Formula & Symmetry & System & Functional & Remark & Substitution energy [eV] \\
\hline
ordered Sr$_{0.5}$Ca$_{0.5}$RuO$_{3}$ & #38 & H$_{\mathrm{O}}$ defect (site 2 of 4), 1 out of 18 & r2SCAN+rVV10 & doubtful: it includes the strain energy of another functional's geometry & 3.06 \\